Simulation summary

DFT (r2SCAN) gives germanium (space group Fd-3m) substitutionally doped with phosphorus to 3.4×10²⁰ atoms/cm³ (0.781 atomic percent) (periodic neutral impurities, r2SCAN lattice of the undoped host, spin-orbit coupling neglected, conduction band minimum taken at the L point) (remark: not checked against measurements; the band edge that is followed isn't the host's outermost in this method) a computed Eg (undoped host) of 0.448 eV.

harmonic transition-state theory on RPBE//rev-vdW-DF2 predicts that the reaction PH2* → PH* + H* on Si-terminated CoSi2(111) (remark: the barrier may be too low, as DFT didn't follow the whole path) has a log10(kf/s⁻¹) at 200 °C of 8.4, a log10(kf/s⁻¹) at 300 °C of 9.2, a log10(kf/s⁻¹) at 400 °C of 9.8 and a log10 kb (s⁻¹ per site, unit coverages) at 300 °C of 6.9.

HSE06 on r²SCAN geometries gives an In atom (bonded to 6 O; 3.11 Å from the defect) at interstitial H (charge +1; as a hydroxyl; nearest metals In at 2.5 Å, In at 2.6 Å, In at 2.7 Å, In at 2.9 Å and In at 3.1 Å) in amorphous multicomponent oxide with In, Ga and Zn cations in a mole ratio of 10:1:1 (remark: such values missed their lab check, which had only other elements; a learned potential made the glass; includes a lasting rearrangement of the glass) a ¹¹⁵In quadrupolar coupling constant C_Q of -222 MHz.

r²SCAN ΔSCF on r²SCAN+rVV10 geometries predicts that a surface O atom (bonded to H and Ga, and to Hf of the adsorbate; 0.8 Å above the adsorbate-free surface's top heavy atom) beside the adsorbed product of the step O-H* + HfCl4 → O-HfCl3* + HCl on amorphous InGaZnO4 with 6.9 OH per nm² (coverage 0.86 per nm²) (remark: its lab check passed, but had no case like this; one small patch, and a learned potential made the glass; the surface is metastable, as it has a lower form; the product may have lower forms) has an O 1s core-level binding energy (CLBE, from the surface's pre-adsorption vacuum level, aligned to one measured peak) of 537.84 eV, an O 1s relative binding energy (substrate line set to zero) of 3.29 eV, a ΔBE_initial(O 1s) vs. substrate peak of 1.85 eV and a final-state component of the O 1s CLS (referenced to the substrate line) of 1.44 eV.

r²SCAN + SOC gives IrGe4 in P3121 (r2SCAN structure) a ρλ along the a axis at constant λ of 79.7 ×10⁻¹⁶ Ω m², a (ρ₀λ)_c, constant mean free path of 23.5 ×10⁻¹⁶ Ω m² and a ρλ (constant λ, from direction-averaged σ) of 44.4 ×10⁻¹⁶ Ω m².

r²SCAN+rVV10 on r²SCAN geometries predicts that the recoil ejection of N from the surface of a-Si3N4 with F and NH (rearranged structure) (N sitting 1.35 Å below the top atom, 3-fold coordinated to substrate Si, kicked straight out along the normal, lateral cell area 1.16 nm², 0 K) (remark: not checked against measurements; a learned potential made the glass) has a ΔE for removal of neutral N to infinity (all atoms frozen) of 9.64 eV.

transition-state theory with Eckart tunneling on PBE0-D3(BJ)//ωB97X-D3(BJ) predicts that the gas-phase silylation BBr3 + Si2H6 → BBr2SiH3 + SiH3Br (remark: not checked against measurements) has a log₁₀[k∞(100 °C)/(cm³ molec⁻¹ s⁻¹)] of -32.1, a log₁₀[k∞(200 °C)/(cm³ molec⁻¹ s⁻¹)] of -28.4, a log₁₀[k∞(300 °C)/(cm³ molec⁻¹ s⁻¹)] of -26.0 and a log₁₀[k∞(400 °C)/(cm³ molec⁻¹ s⁻¹)] of -24.4.

r²SCAN + T-matrix and Boltzmann transport gives the point defect Ti_Al in zinc-blende AlP in F-43m, #216 (defects of charge +1 at 1 × 10²⁰ cm⁻³, no scattering by free electrons or holes) (remark: this method missed its lab check on dopants that give free carriers; the defect's scattering is probably a little low) a κL at 200 K of 86.7 W/m-K, a κL at 400 K of 46.5 W/m-K and a κL at 600 K of 32.2 W/m-K.

harmonic transition-state theory on r²SCAN+rVV10//rev-vdW-DF2 gives cyclo[CCH2CH2CHCHCH2CH2CH]* → cyclo[CCH2CH2CCHCH2CH2CH]* + H* on Ir(211) (remark: the same calculation in rev-vdW-DF2 missed its lab check on barriers) a log10(kf/s⁻¹) at 200 °C of 10.2, a log10(kf/s⁻¹) at 300 °C of 10.7, a log10(kf/s⁻¹) at 400 °C of 11.0 and a log10 kb (s⁻¹ per site, unit coverages) at 300 °C of 6.9.

r²SCAN on HSE06 geometries predicts that the point defect Mn_Hf in monoclinic HfO2 in P21/c, #14 (charge +2, spin 5/2, about C1 symmetry, nucleus: O with 1 Mn at 2.05 Å and 2 Hf at 2.29 to 2.39 Å, 2.05 Å from the atom with the most spin) has a ¹⁷O quadrupole coupling constant of -10.1 MHz and a Voronoi spin population of the atom of 0.767 electrons.

hybrid DFT (HSE06) predicts that an Al atom (bonded to 5 O at 1.77 to 1.99 Å; 2.1 Å from the defect's centre; 1.9 Å into the amorphous Al2O3 from the interface at the Ga face (0001) of Al0.25Ga0.75N) at an O vacancy (charge +2; 0.8 Å into the amorphous Al2O3 from the interface at the Ga face (0001) of Al0.25Ga0.75N) in a stack of Al2O3-covered Al0.25Ga0.75N(0001) (remark: one small model of the interface; the glass has partly ordered) has a ground-state IAO charge of Al of 1.33 e.

HSE06 on r²SCAN geometries predicts that a Ga atom (bonded to 5 O; to 4 O without the defect; 3.25 Å from the defect) at interstitial H (charge +1; as a hydroxyl; nearest metals Zn at 2.5 Å, Zn at 2.5 Å, In at 2.7 Å, Zn at 2.7 Å and In at 3.0 Å) in amorphous multicomponent oxide with In, Ga and Zn cations in a mole ratio of 2:1:3 (remark: such values missed their lab check; a learned potential made the glass; the sign means little, as η is near 1) has a ⁷¹Ga quadrupole coupling C_Q (eQV_zz/h) of 12.8 MHz.